1. monoclinic Ni9O12V2 (space group C2/m, No. 12): r2SCAN+U net magnetization 0.26 μ_B/atom
2. triclinic FeGdMg11O36Si11 (space group P1, No. 1): r2SCAN meta-GGA crystal density 3.50 g cm⁻³, energy above the convex hull of competing phases 177 meV/atom, cohesive energy of the solid 5.89 eV atom⁻¹
3. cubic AsSc3Se3 (space group I4132, No. 214): r2SCAN+rVV10 heat of formation -1.86 eV atom⁻¹
4. V3S4 (space group C2/m): r2SCAN meta-GGA crystal density 4.01 g cm⁻³, cohesive energy of the solid 4.99 eV atom⁻¹, total density of states (TDOS) at E_F 0.071 per eV per atom
5. cubic Fe7Pt (space group Im-3m, No. 229): r2SCAN meta-GGA crystal density 9.87 g cm⁻³, energy above the convex hull of competing phases 9 meV/atom, cohesive energy of the solid 4.91 eV atom⁻¹, total density of states (TDOS) at E_F 0.33 per eV per atom
6. trigonal GaSe3Zr (space group P-3m1, No. 164): r2SCAN+rVV10 heat of formation -1.21 eV atom⁻¹
7. Ti4Ni2C3 (space group P-3m1): r2SCAN meta-GGA shear modulus of elasticity 107 GPa, Young's modulus of elasticity 271 GPa
8. SrCaBiTaO6 (space group R3): derived from HSE06, and from the study of self-trapping (r2SCAN, with the carrier's self-interaction removed), with any spin-orbit correction calculated energy gap, corrected for any spin-orbit coupling, minus the depth of the self-trapped hole (STH) state measured from the VBM 3.02 eV
9. Pd6Ge5Sb (space group P21/m): r2SCAN meta-GGA crystal density 9.18 g cm⁻³, energy above the convex hull of competing phases 26 meV/atom, cohesive energy of the solid 4.27 eV atom⁻¹, total density of states (TDOS) at E_F 0.29 per eV per atom
10. tetragonal CaPaSb2 (space group I41/amd, No. 141): r2SCAN meta-GGA heat of formation -0.94 eV atom⁻¹
11. (0001) trigonal AgCrK7O48Te7V8 surface (space group P3, No. 143), NSP calculation: r2SCAN meta-GGA surface energy 0.36 J/m^2
12. triclinic Fe4Sb5Te3 (space group P1, No. 1), NSP calculation: r2SCAN meta-GGA heat of formation 0.08 eV atom⁻¹